DFT results

Task: estimate the transition-state theory on rev-vdW-DF2//r²SCAN+rVV10 result for the reaction TiCl4 → TiCl3* + Cl* at a full inhibitor layer of acetylacetone (enol) (bound by Hacac → C5H7O2* + ½ H2; 3.4 per nm²), less one molecule per cell, on clean TiN(100) (1.78 nm² cell, gas at 10 Pa) (remark: not checked against measurements; from a constrained structure, not a true saddle; the adsorbed precursor is ionized, so this holds only at about one per cell; the rate leaves out the wait in a deeper state, so may be far too fast; the top may be a constrained point on the way into the layer; with estimated vibrations).
Answer: log k (base 10, k in s⁻¹) for the surface reaction from the adsorbed state at 250 °C 9.4

Task: estimate the r²SCAN with a full core hole result for an O atom (neighbours Ga at 1.81 Å (which has 4 O), Zn at 1.99 Å (5 O), Zn at 2.03 Å (4 O)) in amorphous indium gallium zinc oxide with an atomic ratio of In:Ga:Zn = 1:3:2 (defect-free, quenched sample 1, rearranged to a lower form, 1 eV broadening, energy scale calibrated to ZnO's measured peak) (remark: not checked against measurements; a learned potential made the glass).
Answer: absolute height of the 1st of 3 peaks in the oxygen K-edge absorption spectrum 0.94 Mb, O K-edge XANES peak height (absolute cross section, 2nd of 3 peaks) 0.71 Mb and O K-edge absorption cross section at the 3rd of 3 peaks 0.48 Mb

Q: What does r²SCAN ΔSCF give for the point defect V(O) in anatase TiO2 (I41/amd, #141) (charge +2, atom: O with 2 Ti at 1.80 Å, part of the defect) (remark: such values missed their lab check)?
A: The O 1s core-level binding energy shift from the defect-free crystal is 0.34 eV, the initial-state contribution to the O 1s core-level shift relative to the perfect crystal is 0.29 eV and the final-state contribution to the O 1s core-level shift relative to the perfect crystal is 0.05 eV.

Task: estimate the ωB97X-D3(BJ) result for gaseous AuS⁻ (singlet, anion of: gold monosulfide).
Answer: Au–S interatomic distance 2.205 Å

Q: What does HSE06 + Boltzmann transport with a constant mean free path give for Nb2SnC MAX phase (P63/mmc, #194) (r2SCAN structure) (remark: the same calculation in r2SCAN missed its lab check)?
A: The 295 K Hall concentration (unsigned, from the mean Hall coefficient) is 2.82 ×10²² cm⁻³ and the Hall mobility per nm of mean free path at 295 K is 1.87 cm²/(V s).

Q: What does hybrid DFT (HSE06) give for an interstitial O2 molecule in amorphous In-Ga-Zn oxide (In:Ga:Zn = 4:1:1) (at a site beside a void where it rests at charge 0 as a triplet O2 molecule, with O bonded to no metal, and O bonded to In at 2.59 Å, Fermi level at the conduction band minimum, against O2 gas) (remark: a learned potential made the glass; not checked against measurements, and a related check on crystals missed; without dispersion; one site in one model)?
A: The defect formation energy, q = 0 is 0.91 eV, the defect formation energy, q = -1 is 0.16 eV and the defect formation energy, q = -2 is 0.04 eV.

Q: What does r²SCAN + Boltzmann transport give for fcc Rh(100) roughened by a half-monolayer strip of its own atoms between two straight steps (steps about 13.4 Å apart, 72 Å² surface cell) (remark: this method missed its lab check)?
A: The diffusivity of surface scattering, 1 - p (0 if perfectly specular) is 0.628, the (ρ_film − ρ0)·t/2 for a thick film with two identical surfaces, averaged over current directions is 4.18 μΩ cm nm, the size-effect resistivity increase × thickness for one surface (thick film, J ∥ [011], J ∥ steps) is 3.48 μΩ cm nm and the size-effect resistivity increase × thickness for one surface (thick film, J ∥ [01-1], J ⊥ steps) is 4.87 μΩ cm nm.

Task: estimate the DFT (r2SCAN) result for near-interface N_O in an a-Al2O3/a-InGaZnO4 stack (2.5 Å into the amorphous InGaZnO4 from interface 1) (remark: one site in one model; a metastable level in HSE06; the glass itself may hold the carrier; includes a wider rearrangement of the stack; the same calculation in HSE06 missed its lab check).
Answer: Et − Ev (+1/0), a-InGaZnO4 0.96 eV

Task: estimate the r²SCAN+rVV10 result for a surface Mo atom (bonded to 2 O and 10 Mo, and to Cl of the adsorbate; 1.1 Å below the adsorbate-free surface's top heavy atom; one of 2 alike) beside reacted TaCl5 (split into Cl4Ta (on Mo and O) and Cl (on Mo)) on Mo(110)-(2×1) with 0.5 ML of O in threefold hollow sites (coverage 0.89 per nm²) (remark: other products may be lower).
Answer: shortest Mo–O bond 2.03 Å, longest Mo-O bond distance 2.07 Å, min. Mo-Mo bond distance 2.58 Å, length of the longest molybdenum–molybdenum bond 3.19 Å and Mo(surface)-Cl(adsorbate) bond distance 2.87 Å

Q: What does rev-vdW-DF2//r²SCAN+rVV10 give for O2 adsorbed on Si0.5Ge0.5(100), with OH on each dimer's Si and H on its Ge, on alternate sides of the row (coverage 0.82 per nm², reacted: 2 of its O on 1 Si, inserted into a surface bond, and in the surface 1 Si-Si bond opened) (remark: not checked against measurements; one random arrangement of the alloy; other products may be lower)?
A: The reactive chemisorption energy, gas-phase reference (negative = exothermic) is -2.45 eV.

Task: estimate the ωB97M-V//ωB97X-D3(BJ) result for gaseous TaCl3(OtBu) (name: (tert-butoxo)trichlorotantalum) (remark: not checked against measurements).
Answer: vertical IE 7.15 eV, adiabatic ionisation potential (AIP) 6.26 eV and vertical electron affinity 0.81 eV

Q: What does hybrid DFT (HSE06) give for the point defect Cu(In) in ordered In0.75Al0.25As (P-43m, #215) (an ordered alloy, with the pure elements as reservoirs) (remark: not converged with the cell's size; not checked against measurements)?
A: The formation energy at the VBM for charge state 0 is 2.43 eV.

Task: estimate the DFT (r2SCAN) result for O at an interstitial site in amorphous In-Ga-Zn oxide (In:Ga:Zn = 5:1:3 at. ratio) (at a site where it rests at charge 0 as a peroxide ion, with O bonded to In at 2.15 Å, In at 2.15 Å, Ga at 2.33 Å, and O bonded to Ga at 1.91 Å, In at 2.51 Å) (remark: a learned potential made the glass; not checked against measurements, and a related check on crystals missed; the RPA puts such levels lower in energy; one site in one model).
Answer: (0/-2) defect level below the bottom of the conduction band 0.58 eV

Q: What does r²SCAN ΔSCF on HSE06 geometries give for the mean line of the regular O atoms inside the amorphous SiO2 in a stack of β-phase Ga2O3(-201) with an amorphous SiO2 overlayer (remark: one small model of the interface; includes this model's interface dipole)?
A: The core-level O 1s binding energy (from the valence band maximum of β-Ga2O3, calibrated to one measured line) is 530.13 eV.

Q: What does DFT-PBEsol give for Hf2NiP (P21/m) (r2SCAN structure, axes b < a < c)?
A: The ρλ (constant λ, from direction-averaged σ) is 17.4 ×10⁻¹⁶ Ω m².

Task: estimate the PBE0-D3(BJ) result for gaseous SnH2(NH2Me).
Answer: interatomic distance between the central tin atom and the hydrogen atom of the ligand 1.783 Å, interatomic distance between the central tin atom and the nitrogen atom of the ligand 2.365 Å, IAO partial charge of the central Sn atom 0.13 e and QTAIM charge on the central Sn 0.79 e

Task: estimate the DFT (r2SCAN) result for a Ga atom (bonded to 4 O; 3.26 Å from the defect) at an O vacancy holding one H (charge -1; as H on metal; the missing O was bonded to 1 In, 1 Ga and 1 Zn; nearest metals Zn at 1.5 Å, Ga at 2.0 Å, In at 2.8 Å, In at 3.2 Å and Ga at 3.3 Å) in amorphous InGaZnO4 cooled from the melt at 270 K/ps (remark: not checked against measurements; a learned potential made the glass; it may ionize in a larger cell; metals trap two of the electrons, and in HSE06 such forms are almost never as stable as charge +1; without the cell's charged background, about 0.2 eV higher per unit of positive charge; with the core hole its sign may differ).
Answer: initial-state Ga 1s core-level binding energy shift relative to the Ga average in the defect-free film -0.06 eV and initial-state contribution to the Ga 1s binding energy shift, referenced to the same atom with no defect present -0.08 eV

Q: What does DFT-PBEsol give for vacancies created by randomly removing Al atoms in Al3Lu (Pm-3m, #221) (5.8 per 100 lattice sites, or 8% of the Al sites)?
A: The smallest nearest-neighbour separation between lutetium atoms is 3.75 Å, the minimum Lu–Al nearest-neighbor distance is 2.88 Å and the smallest nearest-neighbour separation between aluminum atoms is 2.55 Å.

Task: estimate the PBEsol + defect scattering theory result for fluorine displaced off-center from the silicon lattice site in TiSi (Pnma, #62) (remark: not checked against measurements; only the initial slope, as a whole at.% may add far less).
Answer: isotropic average of the dilute-limit defect resistivity per at.% 85.9 μΩ cm per at.%

Task: estimate the ωB97M-V/SMD//B3LYP-D4 with no outer waters and a literature proton hydration energy result for the aqueous equilibrium [TeOF4(OH)]⁻ ⇌ [TeO2F4]²⁻ + H⁺ (remark: this method missed its lab check; the method's mean absolute error on like measurements is 4.1 log units).
Answer: acid ionization constant (pK_a) at 25 °C 6.1 and standard free energy of reaction (ΔG°_r, 25 °C) 34.8 kJ/mol

Task: estimate the PBEsol on r²SCAN geometries result for the intrinsic I2 fault on the (0001) plane in Hf (P63/mmc, #194) (under 3% tensile strain along the plane's normal, counting the work against that constant stress) (remark: not checked against measurements).
Answer: fault energy per unit area 281 mJ/m²

Task: estimate the RPBE at r²SCAN's lattice result for the (F(O)–V(Si)) defect complex in α-quartz SiO2 (P3221, #154) (charge -3, C1 symmetry, local vibrational mode: the only one found about its light atoms, mainly a stretch of Si-F, in a phonon gap) (remark: its lab check passed, but had no case like this; further local modes may be missing).
Answer: harmonic wavenumber 928 1/cm

Q: What does ωB97M(2)//PBE0-D3(BJ) give for the gas-phase reaction MoCpMe(CO)3 → MoCpMe(CO)2 + CO (remark: this method missed its lab check)?
A: The bond dissociation enthalpy at 298 K is 154.7 kJ/mol.

Task: estimate the r²SCAN on HSE06 geometries result for interstitial O next to interstitial O in monoclinic HfO2 (P21/c) (charge -1, spin 1/2, about C1 symmetry, nucleus: O with 3 Hf at 2.03 to 2.11 Å and 1 O at 2.27 Å, 2.27 Å from the atom with the most spin) (remark: this charge is never the stable one; in a test radical the isotropic part was over 25% off the all-electron value).
Answer: isotropic part of the ¹⁷O hyperfine tensor -4.15 MHz and ¹⁷O dipolar hyperfine coupling T (A∥ = a_iso + 2T) -5.56 MHz

Task: estimate the r²SCAN + SOC + Boltzmann transport with a constant relaxation time result for TaTe4 (P4/mcc, #124) (r2SCAN structure) (remark: the same calculation in r2SCAN missed its lab check on Hall coefficients for a constant mean free path; without dispersion, so weakly bound layers or chains may lie too far apart; so anisotropic that a polycrystal's value can lie far from the mean).
Answer: weak-field ordinary Hall coefficient at 295 K with the magnetic field along the a axis -5.84 ×10⁻¹⁰ m³/C, ordinary part of the weak-field Hall coefficient at 295 K for H//c (RH < 0 if electron-like) -37.2 ×10⁻¹⁰ m³/C and low-field ordinary Hall constant at 295 K, averaged over field directions (positive if hole-like) -16.3 ×10⁻¹⁰ m³/C

Q: What does ωB97M-V/C-PCM//B3LYP-D4 give for the wet-etch step in which aqueous H3PO4 breaks the Si-N bond of SiH3-NHSiH3 (a cluster representing high-hydrogen-content nitride or polysilazane) (3 further explicit waters, etchant at 1 mol/L, direct path with no adduct) (remark: this method missed its lab check; ωB97M-V's Si-N barriers are far below those from measured etch rates)?
A: The ΔG‡(25 °C, largest rise from reactants or any earlier minimum) is 55.3 kJ/mol and the per-bond log10 TST rate (rate in s⁻¹) for 1 M etchant at T = 25 °C is 3.1.

Q: What does transition-state theory on r²SCAN+rVV10 (no better than guessing on published processes) give for the initial uptake of bis(ethylcyclopentadienyl)ruthenium after the inhibitor tris(dimethylamino)(methyl)silane (100 Pa; a layer with a one-molecule gap in each cell wherever it stays, which leaves SiOCH with none) on bare Cu(111) versus methylated amorphous SiO2 (a model of SiOCH), with 2.8 Si-CH3 and 1.4 OH per nm² (precursor at 10 Pa) (remark: this method missed its lab check on sticking probabilities; first steps on ideal surfaces, not a film's selectivity; one patch of a glass that a learned potential made; the limits are for a further step that takes 1 s or no time; the slab may have a lower form; this approach missed its lab check on selectivity; uptake on Cu(111) may be too high; uptake on SiOCH may be too high)?
A: The lower bound on log10(r_uptake on Cu(111) / r_uptake on SiOCH) at 150 °C is 16.4 and the upper limit of the common logarithm of the uptake rate on Cu(111) divided by that on SiOCH, 150 °C is 22.8.

Q: What does PBE0-D3(BJ) give for gaseous AlCp?
A: The distance from the Al center to the coordinated C atom is 2.342 Å, the IAO partial charge of the central Al atom is 0.29 e and the Bader charge of the central Al atom is 0.79 e.

Q: What does transition-state theory on rev-vdW-DF2//r²SCAN+rVV10 give for benzotriazole adsorbed on bare tungsten(110) (1.13 nm² cell) (remark: this method missed its lab check on desorption)?
A: The Arrhenius activation energy of molecular desorption at 250 °C is 3.79 eV, the lg(k_des/s⁻¹), molecular desorption, T = 150 °C is -25.4, the lg(k_des/s⁻¹), molecular desorption, T = 250 °C is -16.8, the lg(k_des/s⁻¹), molecular desorption, T = 350 °C is -10.9 and the lg(k_des/s⁻¹), molecular desorption, T = 450 °C is -6.7.

Q: What does harmonic transition-state theory on optB88-vdW//rev-vdW-DF2 give for Ta(CH3O)2(NH)* → Ta(CH3O)(NH)* + CH3O* on the N-terminated ε-TaN(10-11) surface (remark: the same calculation in rev-vdW-DF2 missed its lab check on barriers; an earlier saddle may be higher)?
A: The log10(kf/s⁻¹) at 200 °C is 0.6, the log10(kf/s⁻¹) at 300 °C is 2.8, the log10(kf/s⁻¹) at 400 °C is 4.4 and the log10 of the reverse rate coefficient in s⁻¹ per surface site at 300 °C, for unit coverages of the reacting species is 3.8.

Task: estimate the RPBE//rev-vdW-DF2 result for Hf(CH3)2(ads) → Hf(CH2)(CH3)(ads) + H(ads) on HfN(100) with mixed Hf/N termination (remark: the program warned about an electronic state; the barrier may be too low, as DFT didn't follow the whole path).
Answer: ETS − EIS, with the adsorbed reactant as initial state 0.75 eV

Task: estimate the r²SCAN + Boltzmann transport result for A15-type Mo3Si(100) with mixed Mo/Si termination and a single C adatom per supercell (95 Å² surface cell) (remark: this method missed its lab check on pure metals).
Answer: diffusivity of surface scattering, 1 - p (0 if perfectly specular) 0.575, (ρ_film − ρ0)·t/2 for a thick film with two identical surfaces, averaged over current directions 11.47 μΩ cm nm, size-effect resistivity increase × thickness for one surface (thick film, J ∥ lower-ρ axis of an orthogonal in-plane pair) 11.44 μΩ cm nm, Δρ·d per surface (thick-film limit, current along the higher-resistivity of two orthogonal in-plane axes) 11.50 μΩ cm nm, σd (diffuse scattering, per defect) 44.6 Å² and surface-defect resistivity increase times thickness, referred to the clean surface, per 1 nm⁻² of defects 8.90 μΩ cm nm